Simulation summary

wurtzite-structure AlN containing 4.17 at.% strontium and 4.17 at.% germanium relative to total cations, zero external stress, single Al44Sr2Ge2N48 SQS cell, concerted ferroelectric switching via layered hexagonal geometry
functional: DFT (PBEsol)
remark: not checked against measurements
ΔE_sw (switching barrier): 241.5 meV per formula unit
energy of the polarization-reversed state with respect to the starting state, for a fixed dopant arrangement: 4.9 meV per formula unit
P_s = ΔP/2 along the c axis: 131.2 μC cm⁻²

wurtzite GaN with Zn on 16.7% of the cation sites and Si on 16.7% of the cation sites, (0001) film at +2% biaxial strain, one quasi-random Ga32Zn8Si8N48 cell, lowest unconstrained path found for polarization reversal in 48 formula units
functional: DFT (PBEsol)
remark: not checked against measurements
ΔE_sw (switching barrier): 92.2 meV per formula unit

HfO2 (polar orthorhombic Pca2₁) doped with In on 6.25% of the cation sublattice and charge-balanced by vacancies on 1.56% of O sites, (001) thin film, in-plane biaxial strain -2%, one Hf30In2O63 quasirandom supercell, homogeneous ferroelectric switching with the path passing through the tetragonal polymorph
functional: DFT (PBEsol)
remark: not checked against measurements
ΔE_sw (switching barrier): 59.1 meV per formula unit
energy of the polarization-reversed state with respect to the starting state, for a fixed dopant arrangement: -3.0 meV per formula unit
P_s = ΔP/2 along the c axis: 55.9 μC cm⁻²

polar orthorhombic (Pca21) Hf0.5Zr0.5O2 with Er on 6.25% of the cation sites and compensating vacancies on 1.56% of the O sites, (001) film at +2% biaxial strain, one quasi-random Hf15Zr15Er2O63 cell, uniform polarization reversal with oxygen crossing the cation planes, through Pbcm
functional: DFT (PBEsol)
remark: not checked against measurements
ΔE_sw (switching barrier): 154.2 meV per formula unit
energy of the polarization-reversed state with respect to the starting state, for a fixed dopant arrangement: 3.9 meV per formula unit
P_s = ΔP/2 along the c axis: 68.6 μC cm⁻²

wurtzite AlN with Ca on 16.7% of the cation sites and Hf on 16.7% of the cation sites, (0001) film at +1% biaxial strain, one quasi-random Al32Ca8Hf8N48 cell, uniform polarization reversal through the layered hexagonal structure
functional: DFT (PBEsol)
remark: not checked against measurements
ΔE_sw (switching barrier): 214.9 meV per formula unit
energy of the polarization-reversed state with respect to the starting state, for a fixed dopant arrangement: -15.1 meV per formula unit
P_s = ΔP/2 along the c axis: 105.2 μC cm⁻²

polar orthorhombic (Pca21) HfO2 with Sr on 6.25% of the cation sites and Nb on 12.5% of the cation sites, stress-free, one quasi-random Hf26Nb4Sr2O64 cell, uniform polarization reversal with oxygen crossing the cation planes, through Pbcm
functional: r2SCAN+rVV10
remark: not checked against measurements
ΔE_sw (switching barrier): 147.0 meV per formula unit
energy of the polarization-reversed state with respect to the starting state, for a fixed dopant arrangement: 0.4 meV per formula unit
P_s = ΔP/2 along the c axis: 72.1 μC cm⁻²

polar orthorhombic (Pca21) ZrO2 with Y on 6.25% of the cation sites and Mo on 3.12% of the cation sites, stress-free, one quasi-random Zr29Y2MoO64 cell, uniform polarization reversal with the polar and spacer layers swapping roles
functional: r2SCAN+rVV10
remark: not checked against measurements
ΔE_sw (switching barrier): 30.5 meV per formula unit
energy of the polarization-reversed state with respect to the starting state, for a fixed dopant arrangement: 1.4 meV per formula unit
P_s = ΔP/2 along the c axis: 52.7 μC cm⁻²

wurtzite Al0.75Sc0.25N with Mg on 8.33% of the cation sites and Hf on 8.33% of the cation sites, stress-free, one quasi-random Al28Sc12Hf4Mg4N48 cell, uniform polarization reversal through the layered hexagonal structure
functional: DFT-LDA
remark: not checked against measurements
ΔE_sw (switching barrier): 21.8 meV per formula unit
energy of the polarization-reversed state with respect to the starting state, for a fixed dopant arrangement: 5.0 meV per formula unit
P_s = ΔP/2 along the c axis: 100.3 μC cm⁻²

ZrO2 (polar orthorhombic Pca2₁) doped with La on 6.25% of the cation sublattice and charge-balanced by vacancies on 1.56% of O sites, film orientation (001), +3% biaxial strain, single quasi-random Zr30La2O63 supercell, lowest unconstrained path located for switching 32 formula units
functional: DFT (PBEsol)
remark: not checked against measurements
ΔE_sw (switching barrier): 32.6 meV per formula unit

polar orthorhombic (Pca21) HfO2 with Al on 6.25% of the cation sites and Mo on 3.12% of the cation sites, stress-free, one quasi-random Hf29Al2MoO64 cell, uniform polarization reversal through the tetragonal structure
functional: DFT-LDA
remark: not checked against measurements; the tetragonal structure is distorted
ΔE_sw (switching barrier): 48.3 meV per formula unit
energy of the polarization-reversed state with respect to the starting state, for a fixed dopant arrangement: 9.7 meV per formula unit
P_s = ΔP/2 along the c axis: 52.5 μC cm⁻²

ZrO2 (polar orthorhombic Pca2₁) doped with Er on 6.25% of the cation sublattice and charge-balanced by vacancies on 1.56% of O sites, film orientation (111), -2% biaxial strain, single quasi-random Zr30Er2O63 supercell, lowest unconstrained path located for switching 32 formula units
functional: r2SCAN meta-GGA
remark: not checked against measurements
ΔE_sw (switching barrier): 22.8 meV per formula unit

wurtzite-structure GaN with 25% of its cation sites occupied by Cr, stress-free, one Ga36Cr12N48 SQS, most favourable unconstrained ferroelectric reversal path identified in a cell of 48 f.u.
functional: r2SCAN+rVV10
remark: not checked against measurements; a structure has almost no gap, so the k-mesh may be too coarse; an electronic state is unsure
ΔE_sw (switching barrier): 108.3 meV per formula unit